| Crystal | Symmetry | System | Functional | Heat of formation [eV/atom] |
|---|---|---|---|---|
| orthorhombic Fe₃Pt₂Pd | Imma, No. 74 | magnetic ordering: ferromagnetic | PBEsol | -0.15 |